DFT results

When Ba7Sr8NbO16 (space group #166) is calculated with r²SCAN, the formation energy is -2.7 eV/atom.
When AsS2 (space group C2/m) is calculated with rev-vdW-DF2, the formation energy is -0.1 eV/atom.
When La2NiPtO6 (space group P21/c) is calculated with r²SCAN, the formation energy is -2.4 eV/atom.
When NbNi12Ga3 (space group P4/mmm) is calculated with r²SCAN, the formation energy is -0.3 eV/atom.